First-principles data

- ordered Ba1.5Sr0.5SnO3 (#164): r²SCAN density 5.75 g/cm^3, energy relative to competing phases 14 meV/atom, E_coh 5.09 eV/atom
- Y2OsGa3 (#194): r²SCAN density 8.63 g/cm^3, energy relative to competing phases 10 meV/atom, E_coh 4.80 eV/atom, DOS(EF) 0.41 per eV per atom
- Ta3AlC (#221): r²SCAN density 12.42 g/cm^3, energy relative to competing phases 409 meV/atom, E_coh 7.16 eV/atom, DOS(EF) 1.06 per eV per atom
- Sc3Ni3Ga (#63): r²SCAN density 5.64 g/cm^3, energy relative to competing phases 34 meV/atom, E_coh 4.66 eV/atom, DOS(EF) 0.64 per eV per atom
- K2Pb2Se3 (C2/c): r²SCAN+rVV10 density 5.25 g/cm^3, energy relative to competing phases 50 meV/atom, E_coh 3.24 eV/atom
- AuSn2P (R-3m): r²SCAN density 8.72 g/cm^3, energy relative to competing phases 35 meV/atom, E_coh 3.39 eV/atom, DOS(EF) 0.30 per eV per atom
- Sc4TeS2 (#63): r²SCAN density 4.32 g/cm^3, energy relative to competing phases 26 meV/atom, E_coh 5.06 eV/atom, DOS(EF) 0.60 per eV per atom
- Co5GaS8 (#216): r²SCAN density 4.77 g/cm^3, energy relative to competing phases 20 meV/atom, E_coh 4.15 eV/atom
- In2GeS (#122): r²SCAN+rVV10 density 5.07 g/cm^3, energy relative to competing phases 33 meV/atom, E_coh 3.43 eV/atom
- Sr2P4O12·6H2O (#2): r²SCAN+rVV10 density 2.70 g/cm^3, energy relative to competing phases 21 meV/atom, E_coh 4.63 eV/atom
- Tc3Ru (#194): r²SCAN density 11.70 g/cm^3, energy relative to competing phases -2 meV/atom, E_coh 6.31 eV/atom, DOS(EF) 0.89 per eV per atom
- ordered CaSe0.25S0.75 (#221): r²SCAN density 2.92 g/cm^3, energy relative to competing phases 13 meV/atom, E_coh 4.88 eV/atom
- DyFeC2 (#38): r²SCAN density 8.16 g/cm^3, energy relative to competing phases 20 meV/atom, DOS(EF) 0.15 per eV per atom
- BeAl2SiN4 (#82): r²SCAN+rVV10 density 3.27 g/cm^3, E_coh 5.95 eV/atom
- rock-salt GeSe (Fm-3m): r²SCAN density 5.68 g/cm^3, energy relative to competing phases 99 meV/atom, E_coh 3.34 eV/atom; vs experiment: GeSe (Pnma): density = 5.6 g/cm³, cohesive energy = 642 kJ/mol, or 3.33 eV per atom (heats of formation)
- LiCuPO4 (#82): r²SCAN+U density 3.43 g/cm^3, energy relative to competing phases 33 meV/atom
- Nd3CuSi3 (#44): r²SCAN density 6.09 g/cm^3, energy relative to competing phases 16 meV/atom, DOS(EF) 0.39 per eV per atom
- L12 TaRh3 (Pm-3m): r²SCAN density 14.10 g/cm^3, energy relative to competing phases -104 meV/atom, E_coh 6.72 eV/atom, DOS(EF) 0.47 per eV per atom
- TlAlO2 (#227): r²SCAN density 6.84 g/cm^3, energy relative to competing phases 58 meV/atom, E_coh 5.11 eV/atom
- CoN (#216): r²SCAN density 6.37 g/cm^3, energy relative to competing phases 167 meV/atom, DOS(EF) 0.49 per eV per atom
- cryolite-type Na3ScCl6: r²SCAN+rVV10 density 2.39 g/cm^3, energy relative to competing phases -4 meV/atom, E_coh 3.84 eV/atom
- Li2Mo(PO4)2 (#147): r²SCAN+U density 3.32 g/cm^3, energy relative to competing phases 34 meV/atom
- Mn5B6 (#65): r²SCAN density 6.24 g/cm^3, energy relative to competing phases 17 meV/atom, E_coh 5.26 eV/atom, DOS(EF) 0.29 per eV per atom
- BaRhSn (#14): r²SCAN density 6.77 g/cm^3, energy relative to competing phases -27 meV/atom, E_coh 4.23 eV/atom, DOS(EF) 0.51 per eV per atom
- AlSe (#160): r²SCAN+rVV10 density 3.52 g/cm^3, energy relative to competing phases 11 meV/atom, E_coh 4.04 eV/atom
- Y4Zr3O12 (#1), non-spin-polarized: r²SCAN density 5.48 g/cm^3, E_coh 7.40 eV/atom
- NiAs-type PdSb: r²SCAN density 9.19 g/cm^3, energy relative to competing phases -33 meV/atom, E_coh 3.75 eV/atom, DOS(EF) 0.41 per eV per atom; vs experiment: density = 9.41 g/cm³ (sudburyite, X-ray density)
- CaNiIn2 (Cmcm): r²SCAN density 6.40 g/cm^3, energy relative to competing phases 3 meV/atom, E_coh 3.32 eV/atom, DOS(EF) 0.46 per eV per atom
- TiNb2C3 (#12): r²SCAN density 6.85 g/cm^3, energy relative to competing phases -2 meV/atom, E_coh 7.51 eV/atom, DOS(EF) 0.31 per eV per atom
- CaTb3Mn4O12 (#6): r²SCAN density 7.02 g/cm^3, energy relative to competing phases 0 meV/atom, DOS(EF) 0.11 per eV per atom
- ErInO3 (#185): HSE density 8.02 g/cm^3, energy relative to competing phases 11 meV/atom
- Fe3GaSi2 (#191): r²SCAN density 6.01 g/cm^3, energy relative to competing phases 15 meV/atom, E_coh 4.57 eV/atom, DOS(EF) 0.26 per eV per atom